DFT results

## MgZn₂S₃ (I4̄m2, tetragonal)
SevenNet-0+D3(BJ) (machine-learned potential) results
mean atomic volume: 20.4 Å³ per atom

## LaAlP₂O₆ (R3̄m, rhombohedral), at 10 GPa
HSE06 results
me*: 0.57 m_e

## Y3Tl (Pm-3m), +0.75% biaxial strain in the (111) plane
SevenNet-0 (machine-learned potential) results
remark: without LO-TO splitting
highest Γ-point phonon frequency: 125 1/cm

## hexagonal FeGe (P6/mmm, hexagonal), +1.5% uniaxial strain along [0001]
r²SCAN results
DOS within ~0.2 eV of EF: 0.519 states/eV per atom
spin polarisation of the electronic states near the Fermi level: 1.13 %
largest on-site spin moment: 2.394 μB
energy relative to the unstrained structure: 2.065 meV per atom
σ_uniaxial (tensile > 0): 3.147 GPa
lab value: unstrained FeGe (hexagonal, P6/mmm): ordered moment 1.7 μB (for Fe, neutron diffraction)